{"formula": "Hf2SnSe4Te2", "sg": "P3m1", "case": "Bi dopant on a Hf site (next to 6 Se), substituted fraction x = 1/8", "xc": "r²SCAN+D3(BJ)", "electronic density of states near the Fermi level (within about 0.4 eV) [states/eV per atom]": 0.260}
{"formula": "wurtzite zinc monoxide", "sg": "P63mc", "xc": "DD-RSH-CAM", "computed largest gap near E_F [eV]": 4.006, "computed highest occupied to lowest unoccupied eigenvalue gap [eV]": 4.006, "measured": "band gap = 3.2 eV (300 K)"}
{"formula": "Zr3ON", "sg": "R3c", "xc": "SCAN", "remark": "doubtful: it includes the strain energy of another functional's geometry", "E_mix (ref. Zr3O2 and Zr3N2, both R-3c) [meV/atom]": -10.46}
{"formula": "Sc2Ru3In", "sg": "Cmmm", "case": "(100) slab, 8.8 Å thick film", "xc": "MS-B86bl", "E_vac − E_F [eV]": 4.20}
{"formula": "Pb3Se2Te", "sg": "P-3m1", "xc": "HSE", "computed direct band gap [eV]": 0.923}
{"formula": "Co2AlSi2", "sg": "P-3m1", "case": "Ir substituting for Al, 1 in 6", "xc": "HSE", "electronic density of states near the Fermi level (within about 0.4 eV) [states/eV per atom]": 0.258}
{"formula": "V2Pt9Ga", "sg": "P4/mmm", "case": "Ni dopant on a Pt site (site 1 of 4), dopant: Ni, 5.56%", "xc": "WC", "electronic density of states near the Fermi level (within about 0.4 eV) [states/eV per atom]": 0.852, "spin polarization near the Fermi level [%]": 50.61, "total spin magnetic moment of the cell [Bohr magnetons]": 4.16, "maximum local spin moment [Bohr magnetons]": 1.272}
{"formula": "Fr6H2Br3F", "sg": "Cm", "xc": "r²SCAN", "E_form [eV/atom]": -1.51}